Simulation summary

monoclinic Sr₂PbGe₃Sb₃As [Cm, #8]; HSE (remark: doubtful: it includes the strain energy of another functional's geometry); mixing energy relative to Sr₂Ge₄Sb₃As and Sr₂Pb₄Sb₃As in the Cm structure 24.79 meV/atom